| Formula | Space group | System | Functional | Remark | Result |
|---|---|---|---|---|---|
| amorphous gallium-zinc oxide (2:1 Ga:Zn) | - | Ga atom (neighbours O at 1.86, 1.88, 1.95 and 2.02 Å; H at 1.74 Å; nearest metal Ga at 2.86 Å; 1.63 Å from the defect) at an O vacancy holding two H (charge +2; as one H on metal and a hydroxyl; the missing O was bonded to 3 Ga; nearest metals Ga at 1.6 Å, Ga at 2.0 Å, Ga at 2.7 Å, Ga at 3.4 Å and Ga at 3.4 Å) | LAK ΔSCF on r2SCAN geometries | not checked against measurements; a learned potential made the glass; includes a lasting rearrangement of the glass; without the cell's charged background, about 0.2 eV higher per unit of positive charge | core-level Ga 2p binding-energy shift (relative to its element's mean in the defect-free film) 0.49 eV |
| pristine (10-10) face of GaN | - | ordered monolayer of the thiol C18H38S (R-SH → RS* + H*, R = octadecyl, H* on a surface anion), 4.06 molecules/nm², 2 per cell | BEEF-vdW on rev-vdW-DF2 geometries | this kind of calculation missed its lab check; such changes were mostly too negative | change in work function on coating (the step in the vacuum level, with no band bending) -0.75 eV |
| amorphous In-Ga-Zn oxide (In:Ga:Zn = 4:2:3) | - | O atom (bonded to 2 In and 1 Ga; 3.18 Å from the defect) at an O vacancy holding one H (charge -1; as H on metal; the missing O was bonded to 3 In and 1 Zn; nearest metals In at 1.9 Å, In at 2.2 Å, In at 2.2 Å, In at 2.4 Å and Zn at 2.9 Å) | LAK on r2SCAN geometries | such values missed their lab check; a learned potential made the glass; it may ionize in a larger cell; metals trap two of the electrons, and in HSE06 such forms are almost never as stable as charge +1 | quadrupole coupling C_Q of ¹⁷O 3.58 MHz |
| gas-phase dissociation RuMeF⁻ → RuMe + F⁻ | - | - | ωB97M-V//ωB97X-D3(BJ) | not checked against measurements; a structure keeps a stray imaginary mode | dissociation energy at 0 K 3.07 eV |
| [Ga(NH3)3(H2O)3]³⁺ complex in water | - | singlet state, octahedral geometry | B3LYP-D4/C-PCM with no outer waters | - | bond length from Ga to ammonia 2.035 Å; shortest bond length from Ga to water 2.080 Å; longest bond length from Ga to water 2.085 Å |
| N substituting for one Ru atom in the outermost plane of stepped Ru(10-15) | - | N does not stay on-site when relaxed | rev-vdW-DF2 | this method missed its lab check on pure metals | substitution energy (N taken from gaseous NH3 minus 3/2 H2, Ru returned to solid Ru) 0.99 eV; segregation energy (from the like site 3.9 Å deep, negative if this site is favored) -2.64 eV |
| CH3 adsorbed on Ni(111) | - | - | detailed balance with unit sticking on optB88-vdW//rev-vdW-DF2 | the same calculation in rev-vdW-DF2 missed its lab check on binding energies | log10 of the desorption rate constant in s⁻¹ (200 °C) -4.7; log10 of the desorption rate constant in s⁻¹ (300 °C) -1.0; log10 of the desorption rate constant in s⁻¹ (400 °C) 1.5 |
| TaBe3 | R-3m | r2SCAN lattice parameters and atomic positions | HSE06 | - | product ρλ of resistivity and mean free path (constant mean free path, along a) 17.5 ×10⁻¹⁶ Ω m²; product ρλ of resistivity and mean free path (constant mean free path, along c) 21.8 ×10⁻¹⁶ Ω m²; product ρλ of resistivity and mean free path (constant mean free path, from the conductivity's mean over directions) 18.7 ×10⁻¹⁶ Ω m² |
| gas-phase dissociation 4-NCC6H4NH2 → C6H6N (SMILES Nc1cc[c]cc1) + CN | - | parent molecule: 4-aminobenzonitrile | PBE0-D3(BJ)//ωB97X-D3(BJ) | not checked against measurements | bond dissociation energy at 0 K 6.08 eV |
| tetragonal germania | - | chlorine on the oxygen site (Cl_{O}) | DD-RSH-CAM + a hydrogenic model with r2SCAN's band mass | the host's gap may be too wide; this method missed its lab check | transition level above valence band (+1/0) 5.21 eV; transition level below conduction band (+1/0) 0.02 eV |
| interstitial C at the coincidence interface of Si-terminated CoSi2(111) with two sheets of graphene | - | one solute atom per 1.10 nm², matched at 3:7 surface cells, rotated by 10.9°, graphene strained by 0.1% and 0.1% | rev-vdW-DF2 | the same calculation in r2SCAN missed its lab check; an idealized interface, with no sites tried inside the graphene | Rice-Wang change in the work of separation per solute atom (negative if embrittling) (solute on the graphene fracture surface) 4.53 eV |
| monoclinic zirconium dioxide | - | ruthenium on the zirconium site (Ru_{Zr}), overall spin moment 3 μB when the defect charge is +1, 2 μB when it is 0 | HISS | such values missed their lab check | emission width at 0 K (electron capture at charge +1) 0.56 eV |